Task: estimate the r2SCAN on r2SCAN+rVV10 geometries result for a surface Co atom (bonded to 9 Co, and to O of the adsorbate; 0.1 Å above the adsorbate-free surface's top heavy atom; one of 2 alike) beside intact adsorbed acetone on pristine Co(0001) (coverage 1.19 per nm²).
Answer: Bader charge of Co (ground state) 0.17 e, Bader charge of Co (with the core hole, counting its charge) 0.04 e, local spin moment of Co (ground state) 1.91 μB and local spin moment of Co (with the core hole) 0.57 μB